Calculated properties

NiO2F2 (space group P-1) | evGW@r²SCAN | computed smallest direct gap 3.384 eV
Sn2LiKBr6 (space group R3) | DFT (LDA) | computed smallest direct gap 2.430 eV
MgHgS2 (space group Cm) | TASK | computed smallest direct gap 2.658 eV
InKS2 (space group R-3m) | DFT-r2SCAN | computed smallest direct gap 2.682 eV